Simulation summary

When rhombohedral Be₂Zn₃S₅ (R3m, rhombohedral) (under uniaxial strain of -1.2% in the [0001] direction) is calculated with PET-OMAD-S+D3(BJ) (machine-learned potential), the E_strained − E_unstrained is 1.165 meV/atom and the longitudinal stress in uniaxial tension (+) or compression (−) is -1.826 GPa.

When monoclinic CaOF (C2/m, monoclinic) ((001) plane strained biaxially by +1.2%) is calculated with mBEEF, the calculated VBM–CBM gap is 4.6 eV.

We ran r²SCAN+D3(BJ)-ATM on Hf2VTe6 (C2/m) and found that its calculated VBM–CBM gap is 0.0 eV.

We ran r2SCAN on hexagonal scandium arsenide (P6₃/mmc, hexagonal) (lattice parameters set to ScSb values) and found that its DOS within ~0.2 eV of EF is 0.128 states/eV per atom, its polycrystalline shear modulus in the Voigt-Reuss-Hill approximation is 35.28 GPa, its aggregate Young's modulus Y (VRH) is 78.90 GPa, its second-order elastic constant C11 is 80.08 GPa, its second-order elastic constant C12 is 14.21 GPa and its second-order elastic constant C13 is 0.62 GPa.

We ran SevenNet-l3i5 (machine-learned potential) on tetragonal HfAu₂ (I4/mmm, tetragonal) and found that its softest optical mode frequency at q = 0 (negative if unstable) is 85.05 cm-1.

We ran MACE-MPA-0 (machine-learned potential) on orthorhombic Ti₄Ru₃Al (Pmmm, orthorhombic) (remark: without LO-TO splitting) and found that its highest-frequency Γ mode without LO–TO splitting is 349 cm-1.

We ran vdW-DF3-opt2 on Ca2PbBr6 (P-31m) (remark: without LO-TO splitting) and found that its highest-frequency Γ mode without LO–TO splitting is 206 cm-1.

We ran PBEsol on cubic CoMn₇ (Fm3̄m, cubic) (remark: not the ground state; doubtful) and found that its DOS within ~0.2 eV of EF is 1.395 states/eV per atom, its polycrystalline shear modulus in the Voigt-Reuss-Hill approximation is 150.2 GPa, its aggregate Young's modulus Y (VRH) is 388.1 GPa, its second-order elastic constant C11 is 429.9 GPa, its second-order elastic constant C12 is 250.3 GPa and its second-order elastic constant C44 is 212.1 GPa.